Q: What does MS1 give for Ga2Al2Li4Te5Se3 in P1?
A: The calculated energy gap is 2.25 eV.

Task: estimate the r²SCAN result for a (1 0 0)-oriented surface of NiCoIr2 in I-4m2 (film thickness 5.4 Å).
Answer: net magnetic moment μ 0.90 Bohr magnetons per atom

Q: What does rVV10 give for In2SeS in Imm2?
A: The shear modulus (VRH average) is 13.70 GPa, the isotropic Young's modulus in the Voigt–Reuss–Hill (VRH) scheme is 35.52 GPa and the Poisson's ratio (Voigt–Reuss–Hill average) is 0.296.

Q: What does GGA-PBEsol give for TaSrNO2 in I4cm?
A: The harmonic mean of the directional hole effective masses is 0.530 m0, the shear modulus (VRH average) is 105.1 GPa, the isotropic Young's modulus in the Voigt–Reuss–Hill (VRH) scheme is 257.2 GPa, the second-order elastic constant C11 is 306.8 GPa, the second-order elastic constant C12 is 96.08 GPa and the second-order elastic constant C13 is 97.74 GPa.

Q: What does GGA-PBEsol give for Sb substituting for Te (next to 4 Hg) in Hg4Zn2Se3Te3 in Pm (1 in 6) (remark: doubtful: the moment doesn't fit the electron count, so bands are partly filled on this k-mesh)?
A: The total spin magnetic moment of the cell is 0.588 μB and the maximum spin magnetic moment on a single atom is 0.113 μB.

Q: What does r²SCAN give for a (1 0 0)-oriented surface of AgZrHf in P4/nmm (film thickness 4.6 Å)?
A: The electronic density of states near the Fermi level (within about 0.2 eV) is 1.220 states/eV per atom.

Q: What does HSE06 give for the V_Ga× defect in Ga6LaCa2 in P-31m (54-atom simulation cell, with respect to the elemental phases) (remark: doubtful: it includes the strain energy of another functional's geometry)?
A: The formation energy E_f is 1.90 eV.

Q: What does HISS give for W2S3Te in P2/m?
A: The calculated direct band gap is 1.868 eV and the harmonic mean of the directional hole effective masses is 0.737 m0.

Q: What does GGA-PBEsol give for HfSb2 in I4/mcm?
A: The calculated energy gap is 0.00 eV.

Task: estimate the PET-OMAD-S (machine-learned potential) result for Ti3Mo in Imma.
Answer: average volume per atom 15.8 Å^3/atom

Task: estimate the GW (G₀W₀@r²SCAN) result for a free-standing 2D crystal of HgTeCl in P-1 (1L nanosheet).
Answer: calculated energy gap 3.04 eV

Task: estimate the r²SCAN result for the As_Sn defect in SnCuPd2 in P4/mmm (1/8 substitution).
Answer: electronic density of states near the Fermi level (within about 0.4 eV) 0.479 states/eV per atom